Calculated properties

CoAl (space group R-3m, rhombohedral), nonmagnetic calculation by DFT-r2SCAN (remark: doubtful: it includes the strain energy of another functional's geometry) -> energy relative to the ferromagnetic start 124.6 meV per Co atom
HfSe$_2$ (space group Fm-3m, cubic) by DFT-PBE -> volume 23.8 Å³ per atom
YPd$_2$Si$_2$ (space group I4/mmm, tetragonal), lattice parameters set to YNi$_2$Si$_2$ values by DFT-PBEsol -> elastic constant C33 380.9 GPa, elastic constant C44 105.4 GPa, Poisson's ratio (Hill average) 0.357, longitudinal speed of sound in a polycrystal 6.655 km/s, transverse speed of sound in a polycrystal 3.136 km/s, elastic Debye temperature 430.4 K
Au2SrSnO4 (space group P-3m1), +3.6% biaxial strain in the (10-10) plane by DFT (LDA) (remark: doubtful: the average over energy may be far from the value at the Fermi level itself, and can even change the other way) -> density of states within about 0.2 eV of the Fermi level 0.693 states/eV per atom